crystal & system & functional & interlayer binding energy of the bilayer [J m⁻²] \\
\hline
ordered In0.5Ga0.5Te & 2D form, 2L, θ = 0°, Te-over-hollow registry & PBE+D3(BJ) & 0.311 \\